DFT results

Ge2Na4Se in #74, ISPIN = 1 | r²SCAN | theoretical band gap: 1.8 eV
GeSi11As in Cm | an optimally tuned hybrid with spin-orbit coupling | theoretical band gap: 0.6 eV
In2S6SiTl2 in #140 | HSE | theoretical band gap: 2.5 eV
Be2CdS5Zn2 in #5 | r²SCAN+rVV10 | theoretical band gap: 3.3 eV
BiKNa11Nb3O16 in #8 | r²SCAN | theoretical band gap: 2.9 eV
B4CdMo4Sn in #121 | r²SCAN | theoretical band gap: 0.0 eV
AsHf2Rh7Sb6Ta4 in #1 | r²SCAN | theoretical band gap: 1.4 eV
AlGeLiN4Si in #7 | G0W0 with spin-orbit coupling | theoretical band gap: 5.6 eV
4H hexagonal perovskite barium germanate | HSE | theoretical band gap: 3.2 eV
CaSb2O4 in P21/m | r²SCAN | theoretical band gap: 3.1 eV
ordered Na0.5Li0.5AlTe2 in #82 | HSE | theoretical band gap: 3.2 eV
GeTe3Y in #148 | r²SCAN | theoretical band gap: 1.1 eV
Mg11O48RuW12 in #5 | r²SCANh | theoretical band gap: 2.0 eV
PbBiVO5 in P-1 | HSE | theoretical band gap: 3.9 eV
ordered Sn0.125Si0.875 in #186, start: r²SCAN | GW (G0W0 from r²SCAN) | theoretical band gap: 0.7 eV
InLi3Te3 in #36 | HSE | theoretical band gap: 2.3 eV